DFT results

crystal & space group & system & theory & remark & result \\
\hline
BNa₂O₃Rb & Pmmn, No. 59 & H atom occupying an O lattice site (5-fold site), 16.7% H-doped & LAK & doubtful & M_tot per cell 0.108 μ_B; largest atomic spin magnetic moment 0.004 μ_B \\
CoHfNiSi₂ & I4̄m2, No. 119 & Pd atom occupying a Co lattice site, 1 out of 5 & GGA-PBEsol & doubtful & M_tot per cell 2.185 μ_B \\
SiO2 & C2 & As substituting for O (site 3 of 5), 1 in 16 & GGA-PBE & - & M_tot per cell 1 μ_B; largest atomic spin magnetic moment 0.323 μ_B \\
MgO₄Zn₃ & Pm, No. 6 & N atom occupying an O lattice site (site 4 of 8), 6.25% N-doped & WC & doubtful: the moment doesn't fit the electron count, so bands are partly filled on this k-mesh & M_tot per cell 0.511 μ_B; largest atomic spin magnetic moment 0.253 μ_B \\
scheelite-type hafnium germanate & - & Sb atom occupying a Ge lattice site, 1 out of 4 & DFT-LDA & doubtful: the moment doesn't fit the electron count, so bands are partly filled on this k-mesh & M_tot per cell 0.852 μ_B; largest atomic spin magnetic moment 0.188 μ_B \\
In3P2As & Pmm2 & neutral As interstitial, 24-atom cell & r²SCAN & - & M_tot per cell 0.999 μ_B; largest atomic spin magnetic moment 0.250 μ_B \\
Hf₂O₈TiV & Pm, No. 6 & F atom occupying an O lattice site (site 3 of 8), 1 out of 16 & WC & - & M_tot per cell 3 μ_B; largest atomic spin magnetic moment 1.500 μ_B \\
GeSi5N8 & Pm & S substituting for N (site 3 of 8), 1 in 16 & PBE+D3(BJ) & - & M_tot per cell 0.999 μ_B; largest atomic spin magnetic moment 0.086 μ_B \\
LiNbO3-type lithium metatantalate & - & W atom occupying a Ta lattice site, 1 out of 8 & GGA-PBE & doubtful & M_tot per cell 0.333 μ_B; largest atomic spin magnetic moment 0.108 μ_B \\
HfZrBr8 & P2 & Te substituting for Br (site 2 of 4), 1 in 32 & optB88-vdW & - & M_tot per cell 1 μ_B; largest atomic spin magnetic moment 0.789 μ_B \\
Na5ReO6 & C2/m & neutral O vacancy (site 1 of 2), 36-atom cell & GGA-PBEsol & - & M_tot per cell 2 μ_B \\
MgZn5O6 & P3m1 & N substituting for O (site 5 of 6), 16.7% N & GGA-PBEsol & doubtful & M_tot per cell 0.177 μ_B; largest atomic spin magnetic moment 0.095 μ_B \\
LiNbO3-type manganese metatitanate & - & Ni atom occupying a Mn lattice site, 1 out of 8 & LDA+U & - & M_tot per cell 3 μ_B; largest atomic spin magnetic moment 4.467 μ_B \\
Na6O2BrCl & Fm-3m & Se substituting for Cl, 1 in 4 & GGA-PBE & - & M_tot per cell 1 μ_B; largest atomic spin magnetic moment 0.215 μ_B \\
Ge₃Ru₄Si & R3, No. 146 & Co atom occupying a Ru lattice site (next to 6 Ge, 6 Ru and 1 Si), 1 out of 16 & GGA-PBEsol & - & M_tot per cell 1 μ_B; largest atomic spin magnetic moment 0.730 μ_B \\
C₂SiTi & R3m, No. 160 & In atom occupying a Si lattice site, 1 out of 7 & GGA-PBEsol & doubtful & M_tot per cell 0.387 μ_B; largest atomic spin magnetic moment 0.025 μ_B \\
As₃Ga₂In & I4̄m2, No. 119 & Ti atom occupying an In lattice site, 1 out of 5 & WC & - & M_tot per cell 0.926 μ_B; largest atomic spin magnetic moment 0.796 μ_B \\
MgO₂Zn & Pmc2₁, No. 26 & Ag atom occupying a Zn lattice site, 1 out of 8 & r²SCAN & - & M_tot per cell 1 μ_B; largest atomic spin magnetic moment 0.327 μ_B \\
GeMg₄O₈Si & P3m1, No. 156 & neutral Mg vacancy (site 2 of 2), supercell size: 28 atoms & DFT-LDA & - & M_tot per cell 2 μ_B; largest atomic spin magnetic moment 0.278 μ_B \\
AlInO₆Sc₂ & R3, No. 146 & Er atom occupying a Sc lattice site (site 2 of 2), 1 out of 8 & GGA-PBEsol & - & M_tot per cell 3 μ_B; largest atomic spin magnetic moment 2.861 μ_B \\
GaN₄Y₃ & P3m1, No. 156 & neutral N vacancy (site 3 of 4), supercell size: 32 atoms & HSEsol & doubtful & M_tot per cell 0.500 μ_B; largest atomic spin magnetic moment 0.049 μ_B \\
Mo₂S₂SeTe & P3m1, No. 156 & Sb atom occupying a Mo lattice site (site 4 of 4), 1 out of 12 & r2SCAN+rVV10 & doubtful & M_tot per cell 0.384 μ_B; largest atomic spin magnetic moment 0.133 μ_B \\
Mg2CdZn2O5 & R3m & Mn substituting for Zn (site 1 of 2), 16.7% Mn & GGA-PBE & - & M_tot per cell 4.92 μ_B; largest atomic spin magnetic moment 4.213 μ_B \\
diindium trisulfide (In₂S₃) & R3̄c, No. 167 & P atom occupying a S lattice site, 1 out of 18 & GGA-PBE & - & M_tot per cell 1.002 μ_B; largest atomic spin magnetic moment 0.234 μ_B \\
yttrium monoantimonide (YSb) & F4̄3m, No. 216 & Zr atom occupying an Y lattice site, 1 out of 16 & GGA-PBEsol & doubtful & M_tot per cell 0.485 μ_B; largest atomic spin magnetic moment 0.047 μ_B \\
dolomite-type B₂BaO₆Ti & - & Sb atom occupying a Ti lattice site, 1 out of 4 & GGA-PBEsol & - & M_tot per cell 0.940 μ_B; largest atomic spin magnetic moment 0.255 μ_B \\
zinc thioindate (ZnIn₂S₄) & I4̄, No. 82 & Sn atom occupying an In lattice site (site 1 of 2), 10% Sn-doped & WC & doubtful: the moment doesn't fit the electron count, so bands are partly filled on this k-mesh & M_tot per cell 0.750 μ_B; largest atomic spin magnetic moment 0.115 μ_B \\
Ga₂In₂Se₃Te & P3m1, No. 156 & Pb atom occupying an In lattice site (site 1 of 2), 1 out of 8 & PW91 & doubtful: the moment doesn't fit the electron count, so bands are partly filled on this k-mesh & M_tot per cell 0.572 μ_B; largest atomic spin magnetic moment 0.139 μ_B \\
Ge₄Si₃Sn & C2, No. 5 & Fe atom occupying a Si lattice site (site 2 of 3), 1 out of 12 & GGA-PBEsol & - & M_tot per cell 2 μ_B; largest atomic spin magnetic moment 1.854 μ_B \\
2H-MoSe2 & P63/mmc & Nb substituting for Mo, under +3.6% of biaxial strain in the (0001) plane, 1 in 8 & rev-vdW-DF2 & doubtful & M_tot per cell 0.209 μ_B; largest atomic spin magnetic moment 0.035 μ_B \\
AlCuF₈K₄ & C2/m, No. 12 & O atom occupying a F lattice site (site 5 of 5), 12.5% O-doped & GGA-PBEsol & doubtful & M_tot per cell 0.429 μ_B; largest atomic spin magnetic moment 0.219 μ_B \\
rutile titanium(IV) oxide & P4₂/mnm, No. 136 & neutral O vacancy, supercell size: 24 atoms & DFT-LDA & doubtful & M_tot per cell 0.418 μ_B; largest atomic spin magnetic moment 0.101 μ_B \\